| Compound | System | Functional | Remark | Initial-state O 1s core-level binding energy shift relative to the O average in the defect-free film [eV] | Initial-state contribution to the O 1s binding energy shift, referenced to the same atom with no defect present [eV] |
|---|---|---|---|---|---|
| glassy InGaZnO₄ | O atom (bonded to 1 Ga and 3 Zn; 2.59 Å from the defect) at an O vacancy (charge +2; the missing O was bonded to 2 Ga and 1 Zn; nearest metals Ga at 1.6 Å, Zn at 1.9 Å, Zn at 2.5 Å, Ga at 2.8 Å and Zn at 3.1 Å) | r²SCAN | not checked against measurements; a learned potential made the glass; includes a lasting rearrangement of the glass; without the cell's charged background, about 0.2 eV higher per unit of positive charge; with the core hole its sign may differ | 0.58 | 0.15 |